First-principles data

Compound  Case  Theory  Remark  Total integrated IR intensity of their stretching bands before the step (out-of-plane polarization) [km/mol]
Si(100)-2×1 saturated with one OH and one H per dimer (OH groups aligned on one side of the row)  cell's unreacted O-H bonds (1, held in place) around the step O-H* + HfCl4 → O-HfCl3* + HCl, 1.2 nm² cell  PBEsol Born charges  not checked against measurements; rough, from few k-points  17